## BaPd2As2 in I4/mmm, tetragonal
r2SCAN results
percent a-axis strain at 1% volumetric strain: 0.33
percentage change in lattice constant c for a volume change of 1%: 0.33

## Hf7ZrO16 in P1, holes
HSE06 + spin-orbit coupling results
peak relaxation-time-normalized power factor at 300 K: 14 ×10¹⁰ W/(m K² s)
peak relaxation-time-normalized power factor at 600 K: 30 ×10¹⁰ W/(m K² s)
peak relaxation-time-normalized power factor at 900 K: 36 ×10¹⁰ W/(m K² s)

## PtN2S2 in C2/m, monoclinic, holes
r2SCAN + spin-orbit coupling results
thermoelectric power (TEP) at 300 K with doping of 1e+18 per cubic centimetre: 794 μV/K
thermoelectric power (TEP) at 300 K with doping of 1e+19 per cubic centimetre: 596 μV/K
thermoelectric power (TEP) at 300 K with doping of 1e+20 per cubic centimetre: 397 μV/K
thermoelectric power (TEP) at 300 K with doping of 1e+21 per cubic centimetre: 196 μV/K

## 3R-WS2 in R3m, rhombohedral
r2SCAN+rVV10 results
sum of the 0 K compliance matrix elements S11 and S12: 3.26 1/TPa
s13(0 K): -0.92 1/TPa
s33(0 K): 23.9 1/TPa